First-principles data

* titanium mononitride (space group Fm-3m), freestanding 1.06 nm (100) film, thickness: 5 atomic layers, top-side adsorbate: ordered H at 5.6 atoms/nm², temperature: 300 K, transport direction: [011]: PBEsol on rescaled r2SCAN geometries (remark: not checked against measurements) ballistic conductance per width (Fermi level shifted by -0.2 eV) 13.3 G₀/nm, ballistic conductance per width (Fermi level shifted by -0.1 eV) 14.3 G₀/nm, ballistic conductance per width (Fermi level shifted by +0.1 eV) 16.7 G₀/nm, ballistic conductance per width (Fermi level shifted by +0.2 eV) 17.1 G₀/nm
* Cu3Al (space group Pmmn), freestanding 1.26 nm (100) film, a shorter than b, 6 atomic layers, 300 K, current along [010]: PBEsol on rescaled r2SCAN geometries (remark: not checked against measurements) ballistic conductance per width 14.3 G₀/nm, ballistic conductance per cross-sectional area 0.886 ×10¹⁵ S/m², ratio to the bulk's ballistic conductance per area 0.922, ratio to the bulk's conductivity (at the same constant relaxation time) 0.776